Calculated properties

Si [Fd-3m], ordered alloy with Ge on 1 of 8 Si sites, neutral Si7Ge cell of symmetry P-43m, in tension along [111], other stresses relaxed | DFT-PBEsol | true stress in tension at 1% strain 1.71 GPa | true stress in tension at 2.5% strain 4.21 GPa | true stress in tension at 5% strain 8.14 GPa | true stress in tension at 7.5% strain 11.7 GPa | true stress in tension at 10% strain 14.7 GPa | true stress in tension at 12.5% strain 17.2 GPa
silicon nitride [P6$_3$/m], β-Si3N4-type structure, in uniaxial strain normal to (0001), lateral lattice held | RPBE | true stress in tension at 18% strain 50.5 GPa | true stress in tension at 21% strain 52.8 GPa | true stress in tension at 24% strain 53.8 GPa | true stress in tension at 27% strain 54.1 GPa | true stress in tension at 30% strain 53.7 GPa | true stress in tension at 33% strain 52.7 GPa
MoSi2 [I4/mmm], C11b structure, in tension along [001], other stresses relaxed | DFT-PBEsol (remark: past the first instability in r2SCAN) | true stress in tension at 10% strain 30.3 GPa | true stress in tension at 12.5% strain 33.6 GPa | true stress in tension at 15% strain 35.5 GPa | true stress in tension at 17.5% strain 36.4 GPa | true stress in tension at 20% strain 36.2 GPa | true stress in tension at 22.5% strain 35.4 GPa
aluminum nitride [P6$_3$mc], ordered Si-for-Al substitution (1 per 8 Al sites), wurtzite structure, neutral Al7SiN8 cell of symmetry P3m1, in tension along [0001], other stresses relaxed | DFT-r2SCAN (remark: run without spin, though a magnetic state lies lower at the highest stress) | true stress in tension at 13.8% strain 30.9 GPa | true stress in tension at 15% strain 27.1 GPa
Al [Fm-3m], under a constant hydrostatic pressure of 4 GPa, in tension along [111], other stresses relaxed, stress and strain counted from the hydrostatic state | RPBE (remark: past the first instability in r2SCAN) | true stress in tension at 32.5% strain 14.1 GPa | true stress in tension at 35% strain 14.1 GPa | true stress in tension at 37.5% strain 14.0 GPa | true stress in tension at 40% strain 13.9 GPa | true stress in tension at 42.5% strain 13.7 GPa
Pd [Fm-3m], in tension along [110], other stresses relaxed | RPBE | true stress in tension at 10.6% strain 3.48 GPa | true stress in tension at 11.2% strain 3.36 GPa | true stress in tension at 12.5% strain 2.99 GPa
tungsten [Im-3m], in tension along [111], other stresses relaxed | DFT-r2SCAN | true stress in tension at 30% strain 41.1 GPa
InP [F-43m], ordered alloy with Ga on 1 of 4 In sites, neutral In3GaP4 cell of symmetry P-43m, in tension along [111], other stresses relaxed | DFT-PBEsol | true stress in tension at 1% strain 1.16 GPa | true stress in tension at 2.5% strain 2.87 GPa | true stress in tension at 5% strain 5.59 GPa | true stress in tension at 7.5% strain 8.12 GPa | true stress in tension at 10% strain 10.2 GPa | true stress in tension at 12.5% strain 11.9 GPa
gallium nitride [P6$_3$mc], wurtzite structure, under a constant hydrostatic pressure of 8 GPa, in tension along [0001], other stresses relaxed, stress and strain counted from the hydrostatic state | DFT-r2SCAN | true stress in tension at 1% strain 3.76 GPa | true stress in tension at 2.5% strain 9.71 GPa | true stress in tension at 5% strain 19.1 GPa | true stress in tension at 7.5% strain 27.8 GPa | true stress in tension at 10% strain 35.5 GPa | true stress in tension at 12.5% strain 41.4 GPa
gallium arsenide [F-43m], ordered S-for-As substitution (1 per 8 As sites), neutral Ga8As7S cell of symmetry F-43m, in tension along [111], other stresses relaxed | DFT-PBEsol | true stress in tension at 1% strain 0.91 GPa | true stress in tension at 2.5% strain 2.29 GPa | true stress in tension at 5% strain 4.63 GPa | true stress in tension at 7.5% strain 6.78 GPa | true stress in tension at 10% strain 8.50 GPa | true stress in tension at 12.5% strain 9.50 GPa
HfO2 [P21/c], baddeleyite structure, axes a < b < c, β = 100°, in tension along [001], other stresses relaxed | DFT-PBEsol | true stress in tension at 8.8% strain 18.8 GPa | true stress in tension at 9.1% strain 18.6 GPa
cobalt disilicide [Fm-3m], fluorite-type structure, in tension along [221], other stresses relaxed | RPBE (remark: the structure may change to another form before the highest stress) | true stress in tension at 17.5% strain 22.5 GPa | true stress in tension at 20% strain 25.0 GPa | true stress in tension at 22.5% strain 26.7 GPa | true stress in tension at 25% strain 27.5 GPa | true stress in tension at 27.5% strain 27.5 GPa | true stress in tension at 28.7% strain 27.3 GPa
silicon carbide [P6$_3$mc], 4H polytype, in tension along [0001], other stresses relaxed | DFT-PBEsol | true stress in tension at 1% strain 5.25 GPa | true stress in tension at 2.5% strain 12.7 GPa | true stress in tension at 5% strain 24.1 GPa | true stress in tension at 7.5% strain 33.6 GPa | true stress in tension at 10% strain 41.1 GPa | true stress in tension at 12.5% strain 46.1 GPa
ruthenium aluminide [Pm-3m], under a constant hydrostatic pressure of 4 GPa, in tension along [111], other stresses relaxed, stress and strain counted from the hydrostatic state | DFT-PBEsol | true stress in tension at 1% strain 3.41 GPa | true stress in tension at 2.5% strain 7.92 GPa | true stress in tension at 5% strain 14.1 GPa | true stress in tension at 7.5% strain 18.8 GPa | true stress in tension at 10% strain 22.2 GPa | true stress in tension at 12.5% strain 24.6 GPa
titanium nitride [Fm-3m], under a constant hydrostatic tension of 2 GPa, in tension along [111], other stresses relaxed, stress and strain counted from the hydrostatic state | RPBE (remark: past the first instability in r2SCAN) | true stress in tension at 45% strain 92.8 GPa | true stress in tension at 47.5% strain 91.2 GPa
BTO [P4mm], tetragonal perovskite structure, in tension along [110], other stresses relaxed | DFT-PBEsol (remark: in r2SCAN the structure is unstable, or nearly so, even before it's strained) | true stress in tension at 1% strain 2.69 GPa | true stress in tension at 2.5% strain 6.55 GPa | true stress in tension at 5% strain 12.5 GPa | true stress in tension at 7.5% strain 17.9 GPa | true stress in tension at 10% strain 22.8 GPa | true stress in tension at 12.5% strain 27.1 GPa